| Compound | Symmetry | Functional | Re ε_r at 633 nm wavelength | Imaginary part of the dielectric function at 633 nm |
|---|---|---|---|---|
| intermetallic La₂Rh₄PdSn₃ | No. 115 | DFT-r2SCAN | -2.4 | 18 |
| CoZn7 | Fm-3m | DFT-r2SCAN | -7.3 | 36 |
| Zr4WZn3 | P4/mmm | DFT-r2SCAN | 6.5 | 21 |
| intermetallic Pd₃Au₂Al₂ | No. 12 | DFT-r2SCAN | -7.9 | 13 |